crystal	system	functional	remark	result
(2×2)-O/Ru(0001) (0.25 ML, hcp hollow)	surface Ru atom (bonded to O and 9 Ru, and to O of the adsorbate; 1.1 Å below the adsorbate-free surface's top heavy atom; one of 6 alike) beside intact adsorbed RuO4, coverage = 0.99/nm2	r2SCAN on r2SCAN+rVV10 geometries	partly dissociated, with a bond stretched by over 18%; at best metastable, as a reacted form is lower	ground-state Bader charge of Ru 0.42 e; q_Bader(Ru) with the core hole (hole charge included) 0.09 e; spread of initial-state Ru 3d5/2 binding-energy shifts over like sites (maximum minus minimum) 0.11 eV
bare RuAl(110)	surface Ru atom (bonded to 6 Al and 4 Ru, and to I of the adsorbate; 0.1 Å above the adsorbate-free surface's top heavy atom; one of 2 alike) beside reacted HI (split into I (on Ru) and H (on Ru)), coverage 1.00 per nm²	r2SCAN on r2SCAN+rVV10 geometries	other products may be lower	ground-state Bader charge of Ru -1.63 e; q_Bader(Ru) with the core hole (hole charge included) -1.49 e